Computed values

With DFT (PBEsol), we obtain for In7P5As2 (I-4m2, tetragonal) (remark: doubtful: the gap is so narrow that the bands may be inverted) a hole effective mass mh* harmonically averaged over directions of 0.063 m0. With mBEEF, we obtain for NaClF (I4/mmm) a hole effective mass mh* harmonically averaged over directions of 1.911 m0. Calculations on C6H4Br2O2S (Pc) with r²SCAN+D3(BJ) yield a hole effective mass mh* harmonically averaged over directions of 4.558 m0. With DFT (PBEsol), we obtain for SrTlO6I (P312, trigonal) (remark: doubtful: two programs disagree under PBEsol) a hole effective mass mh* harmonically averaged over directions of 5.296 m0. Calculations on C2H8N6NiS2 (P21/c, monoclinic) with DFT-LDA (remark: doubtful) yield a hole effective mass mh* harmonically averaged over directions of 4.614 m0. With DFT-LDA, we obtain for CaTi2O4-type magnesium aluminate (remark: doubtful) a hole effective mass mh* harmonically averaged over directions of 1.176 m0. Calculations on C10H6S2 (P-1) (at 0.5 GPa) with rVV10 (remark: doubtful) yield a hole effective mass mh* harmonically averaged over directions of 2.779 m0. Calculations on C8H10N2 (P21/c, monoclinic) (under an applied pressure of 2 GPa) with rVV10 yield a hole effective mass mh* harmonically averaged over directions of 1.479 m0. With DFT-LDA, we obtain for C5FeO5 (C2/c) (at 4 GPa) (remark: doubtful) a hole effective mass mh* harmonically averaged over directions of 5.277 m0. Calculations on KGaTe2 (Cccm) with DFT-LDA (remark: doubtful) yield a hole effective mass mh* harmonically averaged over directions of 0.911 m0. Calculations on a two-dimensional crystal of InSiTe3 (ε_biax = +1.5% in plane) with TASK yield a hole effective mass mh* harmonically averaged over directions of 0.406 m0. Calculations on BePbN2 (I-42d) with r2SCAN meta-GGA yield a hole effective mass mh* harmonically averaged over directions of 0.226 m0, a GH of 84.10 GPa, an aggregate Young's modulus Y (VRH) of 211.5 GPa, an elastic stiffness coefficient c11 of 222.7 GPa and an elastic stiffness coefficient c12 of 115.0 GPa. With TASK, we obtain for CaAg2S2 (P-3m1, trigonal) (under an applied pressure of 20 GPa) a hole effective mass mh* harmonically averaged over directions of 0.538 m0 and a median optical excitation energy of 6.792 eV. Calculations on MoSSe (Pm, monoclinic) with GFN1-xTB (tight binding) (remark: doubtful: it relaxed to a cell whose proportions differ from the given one's by over 8%) yield a hole effective mass mh* harmonically averaged over directions of 1.294 m0. Calculations on CdSnO2 (Pmm2, orthorhombic) with r2SCAN meta-GGA yield a hole effective mass mh* harmonically averaged over directions of 0.307 m0. Calculations on 2H-strontium nickelate with r²SCAN+rVV10 yield a hole effective mass mh* harmonically averaged over directions of 3.579 m0. With DFT (PBEsol), we obtain for beta-berlinite (aluminum phosphate) (remark: doubtful) a hole effective mass mh* harmonically averaged over directions of 2.812 m0. Calculations on Au4TeSeS6 (P1, triclinic) with LAK (remark: doubtful) yield a hole effective mass mh* harmonically averaged over directions of 1.125 m0. Calculations on BiNbO4 (Cmc21) with DFT (PBEsol) yield a hole effective mass mh* harmonically averaged over directions of 1.444 m0. With DFT (PBEsol), we obtain for BaMgPH (P4/nmm, tetragonal) a hole effective mass mh* harmonically averaged over directions of 0.534 m0, a GH of 28.14 GPa, an aggregate Young's modulus Y (VRH) of 69.09 GPa, an elastic stiffness coefficient c11 of 101.4 GPa and an elastic stiffness coefficient c12 of 14.68 GPa. Calculations on CsKNa2Mg4As4 (I4mm) with TASK (remark: doubtful) yield a hole effective mass mh* harmonically averaged over directions of 0.760 m0. Calculations on CsAgF6 (R-3, rhombohedral) with r2SCAN meta-GGA (remark: doubtful) yield a hole effective mass mh* harmonically averaged over directions of 7.543 m0. Calculations on AgBC4PN3 (R3m, rhombohedral) (-2.4% strain applied along the [11-20] axis) with HSE06 hybrid DFT (remark: doubtful) yield a hole effective mass mh* harmonically averaged over directions of 2.471 m0. With DFT (PBEsol), we obtain for MgZn5O6 (C222) (+0.8% biaxial strain in the (010) plane) a hole effective mass mh* harmonically averaged over directions of 0.564 m0, a strain energy of 0.415 meV/atom and a mean biaxial stress (tension positive) of 0.751 GPa.